PBEsol gives monoclinic Sc<sub>2</sub>S<sub>3</sub> [C2/m] a cell volume per atom of 20.4 Å3/atom.
AM05 predicts that tetragonal ScRhAu<sub>2</sub> [P4/mmm] has a cell volume per atom of 16.2 Å3/atom.
r2SCAN+D3(BJ) predicts that NaAgSe [F-43m] has a cell volume per atom of 22.4 Å3/atom.
LDA gives hexagonal Ti<sub>4</sub>InC<sub>2</sub>Se [P-6m2] a cell volume per atom of 13.6 Å3/atom.